DFT (r2SCAN) run on chalcostibite CuSbS2 in Pnma finished: density = 4.93 g/cm³, energy above competing phases = 7 meV/atom, cohesive energy = 3.41 eV/atom [experiment: density = 5.011 g/cm³ (chalcostibite, calculated from X-ray cell)]
DFT (r2SCAN) run on Au3 Ba1 Si2 in C2/m finished: density = 9.65 g/cm³, energy above competing phases = 20 meV/atom, cohesive energy = 4.08 eV/atom, states at Fermi level = 0.24 per eV per atom
r2SCAN+rVV10 run on K1 Te8 Zr4 in R-3m finished: density = 5.00 g/cm³, energy above competing phases = 10 meV/atom, cohesive energy = 4.55 eV/atom, states at Fermi level = 0.40 per eV per atom
DFT (r2SCAN) run on Ti32C24N8Cl in Cm, no spin finished: density = 4.99 g/cm³, cohesive energy = 6.89 eV/atom, states at Fermi level = 0.25 per eV per atom
r2SCAN+rVV10 run on NaBeAs in P63/mmc finished: density = 3.23 g/cm³, energy above competing phases = -116 meV/atom, cohesive energy = 3.23 eV/atom [experiment: density = 3.16 g/cm³ (Ni2In type, directly measured density)]
DFT (r2SCAN) run on Sc11Ga20MoO48 in P1 finished: density = 5.34 g/cm³, cohesive energy = 5.66 eV/atom
DFT (r2SCAN) run on N2 Sc1 Ti2 in C2/m finished: density = 4.62 g/cm³, energy above competing phases = 54 meV/atom, cohesive energy = 6.29 eV/atom, states at Fermi level = 0.39 per eV per atom
DFT (r2SCAN) run on Mn2 Mo3 O8 in P63mc finished: density = 5.90 g/cm³, energy above competing phases = -54 meV/atom, cohesive energy = 5.65 eV/atom [experiment: density = 5.85 g/cm³ (X-ray lattice constants)]
DFT (r2SCAN) run on ThGe in Pnma finished: density = 9.78 g/cm³, energy above competing phases = 108 meV/atom, cohesive energy = 5.71 eV/atom, states at Fermi level = 0.38 per eV per atom [experiment: ThGe (NaCl type, Fm-3m): density = 9.15 g/cm³ (pycnometry)]
r2SCAN+rVV10 run on Hg2 I6 Pb1 in C2/c finished: density = 6.11 g/cm³, energy above competing phases = 27 meV/atom, cohesive energy = 1.92 eV/atom
DFT (r2SCAN) run on Co5 Ti3 in Cmmm finished: density = 7.23 g/cm³, energy above competing phases = 28 meV/atom, cohesive energy = 4.99 eV/atom, states at Fermi level = 0.45 per eV per atom
DFT (r2SCAN) run on Ga1 Pt5 Sc6 in Cmmm finished: density = 10.15 g/cm³, energy above competing phases = 24 meV/atom, cohesive energy = 5.82 eV/atom, states at Fermi level = 0.55 per eV per atom
DFT (r2SCAN) run on Al1 Sb3 Zr5 in P63/mcm finished: density = 7.37 g/cm³, energy above competing phases = -11 meV/atom, cohesive energy = 5.20 eV/atom, states at Fermi level = 0.46 per eV per atom
DFT (r2SCAN) run on L12 Ni3Al finished: density = 7.69 g/cm³, energy above competing phases = -34 meV/atom, cohesive energy = 4.81 eV/atom, states at Fermi level = 0.51 per eV per atom [experiment: density = 7.5 g/cm³, cohesive energy = 4.62 eV per atom (L1_2)]
DFT (r2SCAN) run on YCd2Sn in P4/mmm finished: density = 7.55 g/cm³, energy above competing phases = -9 meV/atom, cohesive energy = 2.84 eV/atom, states at Fermi level = 0.30 per eV per atom
DFT (r2SCAN) run on GdNiO3 in Pnma finished: density = 8.16 g/cm³, energy above competing phases = -68 meV/atom, cohesive energy = 5.90 eV/atom
DFT (r2SCAN) run on Cu3 In1 La3 in Cmcm finished: density = 7.09 g/cm³, energy above competing phases = 34 meV/atom, cohesive energy = 3.99 eV/atom, states at Fermi level = 0.87 per eV per atom
r2SCAN+rVV10 run on Ge1 Hg1 Se1 in P21/m finished: density = 8.02 g/cm³, energy above competing phases = 70 meV/atom, cohesive energy = 2.60 eV/atom, states at Fermi level = 0.09 per eV per atom
r2SCAN+rVV10 run on zinc-blende InSb in F-43m finished: density = 5.65 g/cm³, energy above competing phases = -185 meV/atom, cohesive energy = 2.91 eV/atom [experiment: density = 5.78 g/cm³ (cubic), cohesive energy = 523 kJ/mol (298 K, enthalpy of atomization at 25 C)]
r2SCAN+U run on Mn3WO6 in R-3 finished: density = 6.18 g/cm³, energy above competing phases = 14 meV/atom
r2SCAN+U run on trigonal HfMo2O8 in P-31c finished: density = 4.66 g/cm³, energy above competing phases = -7 meV/atom
r2SCAN+U run on pseudobrookite Fe2TiO5 finished: density = 4.34 g/cm³, energy above competing phases = 28 meV/atom [experiment: density = 4.36 g/cm³ (pseudobrookite, from X-ray cell)]
DFT (r2SCAN) run on C11b HfPd2 finished: density = 12.91 g/cm³, energy above competing phases = 8 meV/atom, cohesive energy = 5.70 eV/atom, states at Fermi level = 0.58 per eV per atom
DFT (r2SCAN) run on C15 SrPd2 finished: density = 8.22 g/cm³, energy above competing phases = -63 meV/atom, cohesive energy = 3.99 eV/atom, states at Fermi level = 0.33 per eV per atom [experiment: density = 8.474 g/cm³ (Cu2Mg type (C15))]